Computed values

We ran r2SCAN+D3(BJ) on SnCdNa₂O₄ (#10) and found that its theoretical widest gap near the Fermi level is 1.891 eV and its theoretical gap between filled and empty levels is 1.891 eV. When the (101̄0) face of AgScGe (#189) (13.8 Å thin film) is calculated with DFT (PBEsol), the work function is 3.91 eV. When cadmium replacing silver in AgRuY₂C (#123) (1 in every 6 substituted) is calculated with HSE06 hybrid DFT, the density of states within about 0.4 eV of the Fermi level is 0.360 states/eV per atom. We ran DFT (PBEsol) on a neutral vacancy on the gold sublattice in GaAuNi₂ (#123) (simulation box of 32 atoms) and found that its density of states within about 0.4 eV of the Fermi level is 0.777 states/eV per atom.